Crystal, Space group, Theory, Remark, Magnetic moment [μB per atom]
pyrochlore ruthenate Eu2Ru2O7, -, DFT-r2SCAN, the magnetic order is undecided, 1.11
Bi3InS6, "R3m, rhombohedral", HSE06+D3, -, 0.00